Simulation summary

Compound  Case  Theory  Remark  Charge state at the electrode Fermi level [e]  Number of electrons donated to the metal gate by the defect, Bader partitioning  Atoms-in-molecules (AIM) net charge on the nitrogen atom [e]  Closest-neighbor bond length of the N atom, to Hf [angstrom]
N_O substitution in the TiN(001)/amorphous HfO2/TiN(001) sandwich containing 5.2 extra O per nm²  interface #1, 9.5 Å from the electrode's outermost atomic layer, in amorphous HfO2, CN = 4 (Hf), 8.6×10¹³/cm²  r²SCAN  one site in one model  -1  -0.31  -1.74  2.05